DFT results

HSE06 predicts that C on Al's site next to La on Al's site in α-Al2O3 (space group R-3c) (charge -2, spin 1/2, about C1 symmetry, nucleus: O with 1 C at 1.41 Å, 2 Al at 1.87 to 1.91 Å and 1 La at 2.19 Å, 1.41 Å from the atom with the most spin) has an isotropic ¹⁷O hyperfine coupling a of -10.5 MHz, an axial ¹⁷O hyperfine coupling b (A∥ = a + 2b) of -9.82 MHz, a quadrupole coupling eQVzz/h of ¹⁷O of -7.31 MHz, a field-gradient asymmetry η of 0.62, a net spin on the atom (in its Voronoi cell) of 0.057 electrons and a net s spin on the atom (in its PAW sphere) of 0.001 electrons.

DD-PBE0 on HSE06 geometries gives the Nb_Hf-V_O associate in monoclinic hafnia (space group P2_1/c, No. 14) (charge +2, spin 1/2, on the O site with 3 Hf at a mean 2.08 Å, about C1 symmetry, nucleus: O with 1 Nb at 2.02 Å and 3 Hf at 2.17 to 2.30 Å, 2.02 Å from the atom with the most spin) an isotropic ¹⁷O hyperfine coupling a of -8.44 MHz, an axial ¹⁷O hyperfine coupling b (A∥ = a + 2b) of -3.50 MHz, a quadrupole coupling eQVzz/h of ¹⁷O of 1.50 MHz and a net spin on the atom (in its Voronoi cell) of 0.024 electrons.